DFT results

Crystal, Symmetry, Case, Method, Result
VPt2Ga, P63/mmc, -, PET-OMat-S (machine-learned potential), cell volume per atom 16.0 A^3/atom
Cs2PdSb2, Cmcm, -, HSE, cell volume per atom 40.4 A^3/atom
Mg2Sn2SbPAs2, P1, 1 + 1 superlattice, HSE, density 4.301 g/cc; mean nearest-neighbor separation 2.596 Å; unit-cell edge length a 6.103 Å; unit-cell parameter b 6.196 Å; unit-cell parameter c 7.381 Å; average distance from P to its 4 nearest neighbors 2.553 Å
Nb2AgRuIr2Cu2, Pmmm, 1 + 1 superlattice, PET-MAD-S 1.6 (machine-learned potential), bulk modulus 207 GPa
WNbS4, P-6m2, -, r2SCAN+D3(BJ), ΔE_f -1.11 eV per atom
boron monoselenide, -, isolated sheet, r2SCAN+rVV10, ionization potential 5.89 eV
Y2MoO2, I4/mmm, -, PBEsol+SOC, total magnetic moment per atom 0.75 μB/atom
Nb₄Co₆SiGe, "P3̄m1, trigonal", superlattice with 1/1 periodicity, OFR2, density of states within about 0.4 eV of the Fermi energy 1.144 states/eV per atom
PdAl, Pnma, -, HSE, cell volume per atom 14.4 A^3/atom
LiNbRuPb, "F4̄3m, cubic", -, HSE, calculated bandgap 1.13 eV
BaSiGe, "P2/m, monoclinic", superlattice with 1/1 periodicity, r²SCAN, average distance from Si to its 3 nearest neighbors 2.505 Å; average distance from Ge to its 3 nearest neighbors 2.563 Å
AlSb, P63/mmc, -, OFR2, density of states within about 0.4 eV of the Fermi energy 0.355 states/eV per atom